Simulation summary

When the MoO₃(100) (Pnma)/KF(100) (Fm3̄m) heterointerface is calculated with r2SCAN+rVV10 with HSE06 band edges, the VBO (MoO₃ − KF) is -1.09 eV and the CBO (MoO₃ − KF) is -6.28 eV.